DFT results

rhombohedral Tl2Cs3Cl9 [R-3c] | r2SCAN+rVV10 | energy separation ΔE to the next valence band 0.00 eV
rhombohedral FrIF2 [R-3m] | r2SCAN | energy separation ΔE to the next valence band 0.00 eV